First-principles data

Compound	Case	Theory	Average O–Si bond length (2 bonds of the defect O, 96-site supercell, single k-point) [Å]	Average F–Si bond length (2 bonds of the defect F, 96-site supercell, single k-point) [Å]
4H-SiC	defect pair of a fluorine-on-carbon substitution and oxygen in an interstitial position, 4H polytype, charge 0, Cs symmetry	HSE06 at r2SCAN's lattice	1.640	1.773